Calculated properties

| Formula | Symmetry | Functional | Remark | Bulk modulus divided by modulus of rigidity | Speed of longitudinal sound waves [km s⁻¹] | Transverse wave speed cT [km s⁻¹] | Debye-averaged speed of sound [km s⁻¹] | Debye temperature θD [K] | Minimum lattice thermal conductivity κ_min [W/m-K] |
|---|---|---|---|---|---|---|---|---|---|
| In₃Mg₃Sn₂ | Pmmm | DFT (r2SCAN) | metallic, and in good metals electrons carry most of the heat | 8.74 | 3.09 | 0.97 | 1.11 | 115 | 0.34 |
| Nb₆Sn₆Tb | P6/mmm | DFT (r2SCAN) | metallic, and in good metals electrons carry most of the heat | 1.54 | 5.24 | 3.09 | 3.43 | 368 | 0.83 |
| Al₈Cr₄Tm | I4/mmm | DFT (r2SCAN) | metallic, and in good metals electrons carry most of the heat | 1.14 | 6.73 | 4.28 | 4.71 | 556 | 1.3 |
| Ca₂PtZn₃ | P6₃/mmc | DFT (r2SCAN) | metallic, and in good metals electrons carry most of the heat | 2.09 | 4.16 | 2.24 | 2.50 | 280 | 0.68 |
| C10H20O2Si | P-1 | r2SCAN+rVV10 | - | 1.79 | 4.21 | 2.38 | 2.65 | 398 | 1.3 |
| Cr₃Si₃V₂ | Ibam | DFT (r2SCAN) | metallic, and in good metals electrons carry most of the heat | 1.05 | 7.00 | 4.53 | 4.97 | 635 | 1.6 |
| zinc carbodiimide | I4̄2d | DFT (r2SCAN) | - | 3.33 | 5.76 | 2.67 | 3.00 | 380 | 1.1 |
| CrO₆SnY | Cc | r2SCAN+U | - | 2.34 | 6.64 | 3.46 | 3.88 | 500 | 1.4 |
| LiNbRb₂S₄ | P1̄ | r2SCAN+rVV10 | - | 2.02 | 3.42 | 1.86 | 2.08 | 204 | 0.43 |
| Ga₈Pd₂Rh | C2/m | DFT (r2SCAN) | metallic, and in good metals electrons carry most of the heat | 3.24 | 4.18 | 1.96 | 2.20 | 259 | 0.70 |
| Sc4FeCo | P4/mmm | DFT (r2SCAN) | metallic, and in good metals electrons carry most of the heat | 1.74 | 5.40 | 3.08 | 3.42 | 379 | 0.89 |
| AlHLiO₅P | P1̄ | DFT (r2SCAN) | - | 1.41 | 8.64 | 5.22 | 5.77 | 828 | 2.5 |
| CoSe₅ | P2/m | DFT (r2SCAN) | metallic, and in good metals electrons carry most of the heat | 1.54 | 3.88 | 2.29 | 2.54 | 273 | 0.62 |
| InPtYb | P6̄2m | DFT (r2SCAN) | metallic, and in good metals electrons carry most of the heat | 2.85 | 3.35 | 1.64 | 1.84 | 197 | 0.48 |
| Bi₅Hg₂In | Cm | r2SCAN+rVV10 | metallic, and in good metals electrons carry most of the heat | 5.00 | 2.12 | 0.84 | 0.95 | 91 | 0.22 |
| O'3-sodium nickelate | C2/m | r2SCAN+U | - | 1.57 | 6.98 | 4.10 | 4.54 | 631 | 1.8 |
| Ca₂InPd₅ | I4/mmm | DFT (r2SCAN) | metallic, and in good metals electrons carry most of the heat | 2.31 | 4.39 | 2.30 | 2.57 | 294 | 0.73 |
| BiInPd₂Zr₂ | I4̄2d | DFT (r2SCAN) | - | 2.23 | 4.57 | 2.42 | 2.70 | 287 | 0.66 |
| Ga₂GeSiSr₃ | Imm2 | DFT (r2SCAN) | metallic, and in good metals electrons carry most of the heat | 1.31 | 4.62 | 2.84 | 3.13 | 310 | 0.63 |
| BiMg₂Rh₃ | P3̄m1 | DFT (r2SCAN) | metallic, and in good metals electrons carry most of the heat | 2.29 | 4.76 | 2.50 | 2.80 | 330 | 0.86 |
| Cu₂InLa₈ | C2/m | DFT (r2SCAN) | metallic, and in good metals electrons carry most of the heat | 2.47 | 2.90 | 1.49 | 1.66 | 158 | 0.33 |
| Ga₃HfNi₁₂ | P4/mmm | DFT (r2SCAN) | metallic, and in good metals electrons carry most of the heat | 2.15 | 5.75 | 3.08 | 3.44 | 454 | 1.3 |
| LaSTe₂ | Cmcm | r2SCAN+rVV10 | metallic, and in good metals electrons carry most of the heat | 1.76 | 3.71 | 2.11 | 2.35 | 228 | 0.47 |
| AuNiTa | Imm2 | DFT (r2SCAN) | metallic, and in good metals electrons carry most of the heat | 3.85 | 4.28 | 1.88 | 2.12 | 256 | 0.73 |
| magnesium boronitride | P6₃/m | DFT (r2SCAN) | - | 1.48 | 9.54 | 5.69 | 6.30 | 868 | 2.5 |
| vanadium(II) phosphate | P2₁/c | r2SCAN+U | - | 2.17 | 5.60 | 2.99 | 3.34 | 425 | 1.2 |
| GaGeRh₂Y | I4mm | DFT (r2SCAN) | metallic, and in good metals electrons carry most of the heat | 2.06 | 5.25 | 2.85 | 3.18 | 364 | 0.90 |
| sodium hydrogen phosphoramidate | P6₃ | DFT (r2SCAN) | - | 1.49 | 6.02 | 3.58 | 3.97 | 558 | 1.6 |
| Ca3UO6 | P21/c | DFT (r2SCAN) | - | 2.13 | 5.85 | 3.14 | 3.51 | 432 | 1.2 |
| monoclinic potassium hexabromotellurate(IV) | - | r2SCAN+rVV10 | - | 2.63 | 2.42 | 1.22 | 1.37 | 127 | 0.26 |
| In₃RhY₄ | P4/mmm | DFT (r2SCAN) | metallic, and in good metals electrons carry most of the heat | 2.39 | 4.03 | 2.09 | 2.34 | 238 | 0.54 |
| CoNi₂ | P3̄m1 | DFT (r2SCAN) | metallic, and in good metals electrons carry most of the heat | 2.11 | 6.24 | 3.36 | 3.75 | 509 | 1.5 |